Simulation summary

compound	functional	remark	result	experiment
GaN(0001) covered by Au	r2SCAN with HSE06 band edges	this method failed its lab check	electron barrier height 1.05 eV; hole barrier height 2.10 eV	Au on GaN: Schottky barrier for electrons 0.84 eV (n-type, I-V), Schottky barrier for holes 2.38 eV (p-type)
P63/mmc Na3As(0001) on a R-3m Sb2Te3(0001) substrate	r2SCAN+rVV10	-	work of separation per unit area 0.45 J m-2; d_min (film–substrate) 3.18 Å; interface dipole -1.59 eV	-
2D heterostructure MgAl2Se4/GeS	r2SCAN+rVV10 with HSE06 band edges	-	conduction band offset Ec(MgAl2Se4) − Ec(GeS) -0.191 eV	-
largely disordered HfLa/a-ZrO2 interface, interfacial oxygen 7 nm⁻²	r2SCAN with HSE06 band edges	a learned potential made the glass; doubtful	hole barrier height 4.488 eV	-
ScCu on Si(001)	r2SCAN with HSE06 band edges	this method failed its lab check	electron barrier height 0.14 eV; hole barrier height 0.98 eV	-
Ga(010)/calcium hexaboride-type LaB6(111)	r2SCAN+rVV10	-	interface separation energy 1.38 J m-2; W_adh (upper limit 2 × metal surface energy) 1.38 J m-2; equilibrium interfacial distance d0 1.89 Å	-
AlN(10-10) covered by HfGe	r2SCAN with HSE06 band edges	this method failed its lab check	electron barrier height 2.24 eV; hole barrier height 3.37 eV	-
AlGaN2(0001) covered by TaRu	r²SCAN	-	interface energy per unit area 1.03 J m-2	-
a-Al0.8Zn0.2O1.4/ML WS2 heterojunction	dielectric-dependent PBE0	a learned potential made the glass; this method failed its lab check	theoretical band gap of the dielectric 6.452 eV	-
P63/mmc Ti2GaN(0001)/Fm-3m Li2S(111)	r2SCAN+rVV10 with HSE06 band edges	this method failed a lab check: a barrier's change between two metals on one substrate	electron barrier height 0.85 eV; hole barrier height 3.47 eV	-
P4mm PbTiO3(100) on Pnma GeS(100)	r2SCAN+rVV10	-	work of separation per unit area 0.47 J m-2; d_min (film–substrate) 2.83 Å; interface dipole 0.08 eV	-
Pbcn W2C(010) on a Pnnm FeSe2(010) substrate	r2SCAN+rVV10	-	d_min (film–substrate) 2.25 Å; interface dipole -0.04 eV	-
a-Zr0.7Y0.3O1.85/Ge heterojunction	dielectric-dependent PBE0	a learned potential made the glass; this method failed its lab check	theoretical band gap of the dielectric 5.778 eV	-
ML phosphorene on a NiSi2(111) electrode	r2SCAN+rVV10 with HSE06 band edges	the sheet didn't stay whole; this method failed a lab check: a barrier's change between two contacts, against spectra	electron barrier height 0.444 eV; hole barrier height 1.073 eV	-
F-43m BN(110) on Ia-3 Gd2O3(110)	r2SCAN+rVV10 with HSE06 band edges	4f levels left out	valence band offset Ev(BN) − Ev(Gd2O3) 0.90 eV; conduction band offset Ec(BN) − Ec(Gd2O3) 1.30 eV	-
ZnSe(001) covered by Li	r²SCAN	-	interface energy per unit area -3.78 J m-2	-